Calculated properties

Q: What does HSE06@PBE give for β-Ge3N4 (P63/m) (+2.4% biaxial strain in the (0001) plane, other dimensions held)?
A: The theoretical direct gap E_g,dir is 2.747 eV.

Q: What does DFT (r2SCAN) give for L10 NiFe (P4/mmm) (at 15 GPa)?
A: The lowest zone-center optical phonon frequency (negative if imaginary) is 237.3 cm⁻¹.

Task: estimate the DFT (PBE) result for Sc₃AlN₄ (scandium aluminum nitride) (C2/m).
Answer: theoretical direct gap E_g,dir 1.347 eV

Task: estimate the DFT (PBE) result for intermetallic RuRhNiAl₃ (P4mm).
Answer: ρ_0λ along c 25.82 10⁻¹⁶ Ω m²

Task: estimate the Stillinger-Weber (force field) result for CdHgSTe (P3m1) (+1% uniaxial strain along [0001]) (remark: without LO-TO splitting).
Answer: ω_max(Γ) 328 cm⁻¹

Task: estimate the hybrid DFT (HSE06) result for BaCaMg4As4 (P2/m).
Answer: theoretical band gap E_g 1.8 eV

Q: What does DFT (PBEsol) give for InBa₂NbO₆ (indium barium niobium oxide) (P4/mmm)?
A: The lowest zone-center optical phonon frequency (negative if imaginary) is -196.6 cm⁻¹.

Task: estimate the DFT (PBE) result for VSnPtSe₆ (vanadium tin platinum selenide) (P3m1).
Answer: density of states within about 0.2 eV of the Fermi energy 0.355 states/eV per atom, spin polarization near E_F 70.34 % and largest atomic spin magnetic moment 1.947 Bohr magnetons